Computed values

Task: estimate the r2SCAN result for PdAu4Cu3Sn4 (C2/m) (-1.2% uniaxial strain along [001]).
Answer: lattice constant a 5.828 Å, length of lattice vector b 13.07 Å, cell length c 5.752 Å, theoretical density 11.84 g/cm^3, average nearest-neighbour interatomic distance 2.700 Å and smallest first-neighbour distance of copper 2.651 Å

Task: estimate the r2SCAN result for PbTi2SnO6 (P4mm) (ε_biax = -1.5% in the (110) plane).
Answer: lattice constant a 5.406 Å, cell length c 4.469 Å, theoretical density 6.584 g/cm^3, average nearest-neighbour interatomic distance 1.967 Å, smallest first-neighbour distance of titanium 1.737 Å and longest Ti–X distance (X = first-shell neighbor) 1.737 Å